Computed values

BaMgO₂ (space group Pnma) was studied in rigid-ion Morse (force field), where its volume equals 15.8 Å³ per atom.
Within PET-OMat-S (machine-learned potential), Co₂Pd₅AuNi₆ (space group C2) is found to have a volume of 13.1 Å³ per atom.
Li₃MoO₃F₃ (space group R3) was studied in r2SCAN meta-GGA, where its volume equals 10.1 Å³ per atom.
Pt₂NiCu₄ (space group C2/m) was studied in PET-OMat-S (machine-learned potential), where its volume equals 13.0 Å³ per atom.
Within PET-MAD-S 1.6 (machine-learned potential), ScSn₂Ge (space group Cmcm) is found to have a volume of 23.5 Å³ per atom.
Within HSEsol+SOC, ordered Mg₀.₅Zn₀.₅Pd (space group P4/mmm) is found to have a volume of 14.4 Å³ per atom.
Within PET-OMat-S (machine-learned potential), Sc₂InGa₄AlAs₈ (space group Pm) is found to have a volume of 25.9 Å³ per atom.
ordered Ba₀.₅Sr₀.₅F (space group R-3m) was studied in GGA-PBEsol, where its volume equals 27.5 Å³ per atom.